DFT results

| crystal | system | method | remark | result |
|---|---|---|---|---|
| fluorinated bixbyite Y2O3(111) at a bridging F coverage of 3.1 nm⁻² | C atom (in CHO2; bonded to H and 2 O) of reacted HCOOH (split into CHO2 (on Y) and H (on O)), at a coverage of 0.52/nm² | r²SCAN ΔSCF on r²SCAN+rVV10 geometries | not checked against measurements; other products may be lower | initial-state C 1s core-level shift vs. C bonded to H and 2 O in gas-phase HCOOH -0.21 eV |
| adsorbate-free Ge(100) with buckled Ge-Ge dimers in a p(2×2) arrangement | C atom (bonded to O, and to Ge of the surface) of intact adsorbed CO, at a coverage of 0.78/nm² | r²SCAN ΔSCF on r²SCAN+rVV10 geometries | not checked against measurements | initial-state contribution to the C 1s core-level shift relative to C bonded to O in gas-phase CO 1.48 eV |
| adsorbate-free Si(100) with buckled Si-Si dimers in a p(2×2) arrangement | C atom (bonded to H and 2 C; one of 3 alike) of intact adsorbed aniline, at a coverage of 0.85/nm² | r²SCAN ΔSCF on r²SCAN+rVV10 geometries | not checked against measurements | initial-state part of the C 1s shift (relative to C bonded to H and 2 C in gaseous aniline, a mean over 3 such atoms) 1.53 eV |
| clean (10-10) surface of β-Si3N4 | C atom (in C5H7O2; bonded to 3 H and C; one of 2 alike) of reacted acetylacetone (enol) (split into C5H7O2 (on Si) and H (on N)), at a coverage of 0.76/nm² | r²SCAN ΔSCF on r²SCAN+rVV10 geometries | not checked against measurements; other products may be lower | initial-state part of the C 1s shift (relative to C bonded to 3 H and C in gaseous Hacac, a mean over 2 such atoms) 1.54 eV |
| monoclinic ZrO2 | Ga-C pair (Ga_Zr–C_O), charge -3, on the O site with 4 Zr at 2.15 to 2.27 Å, atom: C with 1 Ga at 1.95 Å and 3 Zr at 2.18 to 2.21 Å, part of the defect | r²SCAN ΔSCF | such values missed their lab check | initial-state component of the C 1s XPS chemical shift, referenced to the carbon interstitial in the +4 charge state -10.12 eV |
| clean (100)-oriented TiN surface | C atom (bonded to 3 H and C; one of 4 alike) of intact adsorbed Si(OEt)4, at a coverage of 0.86/nm² | r²SCAN ΔSCF on r²SCAN+rVV10 geometries | not checked against measurements | initial-state part of the C 1s shift (relative to C bonded to 3 H and C in gaseous Si(OEt)4, after adding the adsorbate-free surface's work function) 0.44 eV |
| SiO2/4H-SiC structure with polar interfaces | C atom (bonded to 1 C at 1.57 Å and 3 Si at 1.92 to 1.94 Å; 1.7 Å from the defect's centre; 5.9 Å into the 4H-SiC from the interface at the C face (000-1) of 4H-SiC) at a Si vacancy (charge +1; spin moment 1 μB; 6.4 Å into the 4H-SiC from the interface at the C face (000-1) of 4H-SiC) in a stack | PBEsol ΔSCF on HSE06 geometries | atoms' shifts narrowly missed their lab check; one small model of the interface; atoms move off their sites | initial-state term of ΔE_B(C 1s) relative to the same atom in the defect-free model 1.14 eV; C 1s ΔBE, final-state part (with defect minus without, same atom) -0.09 eV |